First-principles data

compound; space group; case; theory; result
tetragonal La2GeMoO8; I-4; neutral Ge vacancy, 48-atom supercell; r2SCAN+rVV10; "total spin moment ms of the cell 4 μB; maximum spin magnetic moment on a single atom 0.797 μB"
orthorhombic Hf4Ti2SiGe3; Amm2; -; r2SCAN; average distance between Ge and its 9 nearest neighbours 2.735 Å
InPd4Sb3; -; (010) film, thickness t ≈ 11 Å (ordered-cell indices), As substitution at the outermost Sb sites; HISS+SOC; mean density of states in a window of roughly ±0.2 eV centred on EF 0.377 states/eV per atom
Mn2GeBr6; C2/m; sheet, 2 layers; LDA+U; calculated VBM–CBM gap 2.77 eV
MgVO3; Cmcm; Au substituting for V, 25% Au; r2SCAN; "total spin moment ms of the cell 2 μB; maximum spin magnetic moment on a single atom 0.737 μB"
Li8IrO6; R-3; Pb substituting for Li (4-fold site), 12.5% Pb; OFR2; "mean density of states in a window of roughly ±0.4 eV centred on EF 0.004 states/eV per atom; total spin moment ms of the cell 0.000 μB; maximum spin magnetic moment on a single atom 0.000 μB"
AgAlTe2; Pmn21; (100) surface, 8.8 Å film; HSE06; surface formation energy 0.17 J m⁻²
hexagonal LaCo4B; P6/mmm; substitutional Ba impurity at the La site (20-fold site), substitution level 1/6; PET-OMat-S (machine-learned potential); substitution energy 2.08 eV